crystal; space group; system; method; remark; result
RhIrAl2; #225; -; BEEF-vdW; -; "density of states N(E) averaged over approximately EF ± 0.2 eV 0.354 states/eV per atom; ⟨vF⟩ 4.353 10⁵ m/s"
Cd2ScGe; P4/mmm; -; DFT (PBEsol); -; "density of states N(E) averaged over approximately EF ± 0.2 eV 0.371 states/eV per atom; polycrystalline shear modulus in the Voigt-Reuss-Hill approximation 38.62 GPa; Young's modulus (Voigt–Reuss–Hill average) 99.74 GPa; elastic stiffness constant C11 133.1 GPa; elastic stiffness constant C12 70.51 GPa; elastic stiffness constant C13 52.92 GPa"
Lu2In; P63/mmc; -; optB88-vdW; -; density of states N(E) averaged over approximately EF ± 0.2 eV 1.188 states/eV per atom
TaAu2; #139; -; PBEsol+SOC; -; density of states N(E) averaged over approximately EF ± 0.2 eV 0.761 states/eV per atom
Ti2TaNbC4; #10; -; optB86b-vdW; -; density of states N(E) averaged over approximately EF ± 0.2 eV 0.314 states/eV per atom
Au2P2Se3O; #8; -; HISS; -; density of states N(E) averaged over approximately EF ± 0.2 eV 0.126 states/eV per atom
Cu2SnTe3; #44; pressure: 1.5 GPa; DFT (PBEsol); -; density of states N(E) averaged over approximately EF ± 0.2 eV 0.137 states/eV per atom
Rh2NiZn4; #139; -; PBEsol+SOC; -; density of states N(E) averaged over approximately EF ± 0.2 eV 0.195 states/eV per atom
MnCuAl2; #123; -; revTPSS; -; "density of states N(E) averaged over approximately EF ± 0.2 eV 0.453 states/eV per atom; ⟨vF⟩ 4.809 10⁵ m/s; degree of spin polarisation around EF -5.78 %; largest local magnetic moment (spin contribution) 2.320 μB"
CuP; Cmcm; -; HSE12s+SOC; doubtful; "density of states N(E) averaged over approximately EF ± 0.2 eV 0.286 states/eV per atom; ⟨vF⟩ 8.867 10⁵ m/s"
TaFeIr2; #119; -; WC; not the ground state; "density of states N(E) averaged over approximately EF ± 0.2 eV 1.115 states/eV per atom; ⟨vF⟩ 2.451 10⁵ m/s; degree of spin polarisation around EF 2.52 %; largest local magnetic moment (spin contribution) 2.130 μB"
Ti2InC; #194; [0001] axis strained by -2.25%, remaining dimensions unchanged; DFT (r2SCAN); -; "density of states N(E) averaged over approximately EF ± 0.2 eV 0.288 states/eV per atom; energy difference ΔE with respect to the unstrained lattice 6.658 meV atom⁻¹; axial stress under uniaxial loading (tensile positive) -6.447 GPa"
Ni4TiGe3; #229; -; DFT (r2SCAN); -; density of states N(E) averaged over approximately EF ± 0.2 eV 0.708 states/eV per atom
D022 TaPd3; I4/mmm; -; BEEF-vdW; -; "density of states N(E) averaged over approximately EF ± 0.2 eV 0.371 states/eV per atom; ⟨vF⟩ 5.223 10⁵ m/s; isotropically averaged Drude plasma energy 4.456 eV; basal-plane Drude plasma energy ħω_p 4.751 eV; c-axis Drude plasma frequency 3.799 eV; mean ρ0 × λ over crystal directions 14.87 10⁻¹⁶ Ω m²"
GeSi6C; #160; +1.6% uniaxial deformation along [1-100]; DFT (LDA); -; "density of states N(E) averaged over approximately EF ± 0.2 eV 0.037 states/eV per atom; energy difference ΔE with respect to the unstrained lattice 2.261 meV atom⁻¹; axial stress under uniaxial loading (tensile positive) 2.583 GPa"
PbTe3; P4/mmm; -; MS-PBEl; doubtful; "density of states N(E) averaged over approximately EF ± 0.2 eV 0.432 states/eV per atom; ⟨vF⟩ 10.47 10⁵ m/s"